Calculated properties

Compound & Space group & System & Theory & Theoretical band gap [eV] \\
\hline
Sr$_{2}$BiNbO$_{6}$ & #123 & - & LAK & 0.3 \\
W$_{2}$Mo$_{2}$S$_{7}$Se & - & sheet, biaxial strain ε$_{∥}$ = +2% & HSE & 1.8 \\